[phonons alone in r2SCAN, at 300 K] AlMg3Rh4 (#166): r2SCAN electron mean free path at room temperature, including any spin-orbit correction = 21.3 nm, phonon-limited electrical resistivity at room temperature = 4.62 μΩ·cm